near-interface V_N plus O for SiO2 on Si3N4, distance from interface 1 into the amorphous Si3N4: 1.8 Å
functional: HSE06 hybrid DFT
remark: one site in one model; shallow levels aren't counted
stable charge with the Fermi level at the VBM of amorphous Si3N4: 1 e
stable charge with the Fermi level at the CBM of amorphous Si3N4: -1 e